Crystal	Space group	System	Theory	DOS within ~0.4 eV of EF [states/eV per atom]
Ca2Pt3PdSi4	C222	neutral Pt vacancy (5-fold site), 30-atom cell	SCAN+rVV10	0.407